With DFT (PBE), we obtain for the (0001) surface of Mo3InTe3 (P63/m) (6.9 Å film) a surface formation energy of 0.73 J/m².
Calculations on the MoNaO2 (11-20) surface (R-3m) (4.2 Å slab) with DFT-LDA (remark: doubtful: it includes the strain energy of another functional's geometry) yield a surface formation energy of 1.72 J/m².
With DFT (PBEsol), we obtain for the (010) surface of CGeSi4 (Imm2) (5.4 Å film) a surface formation energy of 1.25 J/m².
With WC, we obtain for the CsCl-type CoSi (110) surface (Pm-3m) (11.7 Å slab) (remark: doubtful: it includes the strain energy of another functional's geometry) a surface formation energy of 1.05 J/m².
With PBE+D3(BJ), we obtain for the AlAs2In4Sb3 (010) surface (Cm) (8.9 Å slab) (remark: doubtful: it includes the strain energy of another functional's geometry) a surface formation energy of 0.62 J/m².
Calculations on the CaO2Pb (100) surface (Pmma) (9.8 Å slab) with RPBE+D3 (remark: doubtful: it includes the strain energy of another functional's geometry) yield a surface formation energy of 0.47 J/m².
With PET-OMat-S (machine-learned potential), we obtain for the MnPV (100) surface (P4/nmm) (8.7 Å slab) a surface formation energy of 2.10 J/m².
With r2SCAN+rVV10, we obtain for the zinc-blende AlAs (110) surface (F-43m) (4.1 Å slab) (remark: doubtful: it includes the strain energy of another functional's geometry) a surface formation energy of 0.79 J/m².
Calculations on the Al2AsP (110) surface (Pmn21) (3.4 Å slab) with PET-OMat-S (machine-learned potential) yield a surface formation energy of 0.56 J/m².
Calculations on the Os (11-20) surface (P63/mmc) (12.4 Å slab) with PET-OMat-S (machine-learned potential) yield a surface formation energy of 3.83 J/m².
Calculations on the CGeNbSi (11-20) surface (P3m1) (3.7 Å slab) with PW91 (remark: doubtful: it includes the strain energy of another functional's geometry) yield a surface formation energy of 1.17 J/m².
Calculations on the Mo2W (0001) surface (P-3m1) (13.6 Å slab) with r2SCAN+rVV10 (remark: doubtful: it includes the strain energy of another functional's geometry) yield a surface formation energy of 3.69 J/m².